First-principles data

We ran PBE on Ga2AlNP2 (Imm2) and found that its hole mass (harmonic mean over directions) is 0.194 m_e. When YInN2 (C2/m) is calculated with LDA (remark: doubtful), the hole mass (harmonic mean over directions) is 0.494 m_e. When MgCdZn2O4 (P3m1) ((0001) biaxial strain, ε = +0.75%) is calculated with PBEsol, the hole mass (harmonic mean over directions) is 0.478 m_e, the energy relative to the unstrained cell is 0.788 meV/atom and the mean in-plane stress, positive in tension is 1.225 GPa. When La4Zr3O12 (R-3) is calculated with SCAN, the hole mass (harmonic mean over directions) is 1.186 m_e. We ran GLLB-SC on Ga2SeS (P-6m2) and found that its hole mass (harmonic mean over directions) is 0.366 m_e. When MgZn3S3Se (R3m) (uniaxially strained by +0.5% along [1-100]) is calculated with mBJ, the hole mass (harmonic mean over directions) is 0.564 m_e. We ran LDA on ZnGeO2 (P4/nmm) (remark: doubtful) and found that its hole mass (harmonic mean over directions) is 0.908 m_e. When MgCdAl4O8 (F-43m) (constrained to the MgZnAl4O8 lattice) is calculated with PBE, the hole mass (harmonic mean over directions) is 1.112 m_e. We ran LDA on CsPbCl2Br (P4/mmm) and found that its hole mass (harmonic mean over directions) is 0.159 m_e. When W4SSe7 (Pm) ([010], [001] shear strain component = +2.4%) is calculated with GFN1-xTB (tight binding), the hole mass (harmonic mean over directions) is 0.795 m_e, the energy relative to the unstrained cell is 0.549 meV/atom and the shear stress is 0.390 GPa. We ran mBJ on tetragonal perovskite BaTiO3 (remark: doubtful) and found that its hole mass (harmonic mean over directions) is 1.387 m_e. When LiBiMoO6 (Imma) is calculated with r²SCAN+rVV10, the hole mass (harmonic mean over directions) is 3.016 m_e. We ran PBE on Na5LiF6 (C2/m) (uniaxially strained by -0.5% along [100]) (remark: doubtful) and found that its hole mass (harmonic mean over directions) is 2.590 m_e. When YAl2InN4 (P2/m) is calculated with PBE, the hole mass (harmonic mean over directions) is 0.578 m_e. When Sc4YInN6 (Pm) is calculated with r2SCAN, the hole mass (harmonic mean over directions) is 0.458 m_e. We ran PBE+D3(BJ) on W2Mo2S7Se (Pm) (-1.5% (001) biaxial strain, out-of-plane dimension fixed) and found that its hole mass (harmonic mean over directions) is 0.765 m_e, its energy relative to the unstrained cell is 7.802 meV/atom and its mean in-plane stress, positive in tension is -4.618 GPa.